First-principles data

crystal, case, method, remark, result
α-cristobalite SiO2(101) with 4.9 single silanols per nm², "C atom (in C4H10AlO4; bonded to 2 H, O and Al) of the adsorbed product of the step O-AlMe(OiPr)* + O3 → O-Al(OiPr)(CH2-OOOH)* (earlier: AlMe2(OiPr) monomer binds at O-H and loses Me as CH4), coverage 0.61 per nm²", PBEsol ΔSCF on r2SCAN+rVV10 geometries, not checked against measurements; the product may have lower forms, C 1s BE shift from the gas-phase DMAI value for C with bonds to 3 H and Al 1.46 eV
clean Ru(0001) surface, "C atom (in C2H6In; bonded to 3 H and In; one of 2 alike) of the adsorbed product of the step InMe3 → InMe2* + Me*, areal coverage of 0.99 per square nanometer", r2SCAN ΔSCF on r2SCAN+rVV10 geometries, not checked against measurements; the product may have lower forms, "E_B(C 1s) + Φ(adsorbate-free surface) − E_B(C 1s, C bonded to 3 H and In in gas-phase InMe3) -1.50 eV; initial-state part of the C 1s shift (relative to C bonded to 3 H and In in gaseous InMe3, after adding the adsorbate-free surface's work function) 0.83 eV; final-state (screening) part of the C 1s shift (relative to C bonded to 3 H and In in gaseous InMe3, after adding the adsorbate-free surface's work function) -2.33 eV"